## HfZrS2Se2 in Cm, No. 8
rVV10 results
E_form: -1.50 eV/atom

## Ba2Mg4In3Ga in C222, No. 21, tin substituting for indium (4-fold site), 1 in 9
PBEsol results
lattice parameter a: 6.804 Å
unit-cell parameter b: 6.771 Å
length of lattice vector c: 12.21 Å
average distance from the impurity site to the 4 nearest atoms: 2.862 Å
ΔV_atom/V_atom: -0.187 %

## MoP2 in Cmc21, No. 36
optB86b-vdW results
density of states within about 0.4 eV of the Fermi energy: 0.186 states/eV per atom

## MgS2O7 in P-1, No. 2, vanadium substituting for sulfur (4-fold site), 1 in 8
HSE06 results
substitutional energy: -1.25 eV

## Rb2TeO2F4 in C2/m, No. 12, (110) surface, 15.6 Å film
SevenNet-l3i5 (machine-learned potential) results
γ_surf: 0.15 J m-2

## Co4Al5Si in C2/m, No. 12, (010) surface, 5.9 Å film
r2SCAN-L results
remark: doubtful: it includes the strain energy of another functional's geometry
γ_surf: 1.82 J m-2

## TiMoVO6 in P42nm, (100) surface, 9.4 Å film
HSE06 results
theoretical bandgap: 0.58 eV

## Sr3Pd6Bi2Sb in P-3m1, No. 164, neutral antimony on the bismuth site, 36-atom cell, from the pure elements
LDA results
remark: doubtful: it includes the strain energy of another functional's geometry
formation energy: -0.22 eV